1. C₆H₁₀NNaO₉S (P1̄): r2SCAN+rVV10 single-crystal elastic constant C45 -4.3 GPa, single-crystal elastic constant C46 -1.3 GPa, single-crystal elastic constant C56 0.3 GPa